Within rev-vdW-DF2, the band of the rock of CH3 bonded to C (mixed with the wag of CH2 bonded to C and Zn; C-C stretch of CH3 bonded to C; the lower in wavenumber of 2 such; one mode per cell) at the reacting site after the step O-SiMe3* + ZnEt2 → O-ZnEt* + SiMe3Et (earlier: SiMe3(NMe2) binds at O-H and loses NMe2 as HNMe2) on α-cristobalite SiO<sub>2</sub>(101) surface with 4.9 single silanol groups per nm² (computational cell 1.6 nm² in area) (remark: such values missed their lab check in r2SCAN+rVV10; the product may have lower forms) is found to have a harmonic wavenumber of 945 cm-1.
Within r²SCAN, N on O's site next to Ta on Hf's site in HfO2 (Pca21) (charge 0, at a 4-fold site of O, C1 symmetry, local vibrational mode: the only one) (remark: its lab check passed, but had no case like this; may lie within the host's longitudinal optical band) is found to have a harmonic wavenumber of 804 cm-1 and a harmonic wavenumber (¹⁸O in place of ¹⁶O at an O 2.49 Å from the defect's N) of 797 cm-1.
Within rev-vdW-DF2, the band of the bend of NH bonded to two Si (the lower in wavenumber of 2 such; one mode per cell) at the reacting site before the step N-H* + N-Hf(NH2)3* → (N)2Hf(NH2)2* + NH3 (earlier: HfCl4 binds at N-H and loses Cl as HCl, then NH3 replaces the grafted group's Cl with NH2, releasing HCl (three times)) on β-Si<sub>3</sub>N<sub>4</sub>(0001) covered with NH<sub>2</sub> (6.0 nm⁻²) and NH (6.0 nm⁻²) (computational cell 1.5 nm² in area) (remark: such values missed their lab check in r2SCAN+rVV10) is found to have a harmonic wavenumber of 1183 cm-1.
Within RPBE at r²SCAN's lattice, an indium–silicon defect pair (In<sub>Ga</sub>–Si<sub>Ga</sub>) in gallium nitride (GaN) (charge +1, C1 symmetry, local vibrational mode: the highest of 7, mainly a stretch of N-Si) is found to have a harmonic wavenumber of 806 cm-1.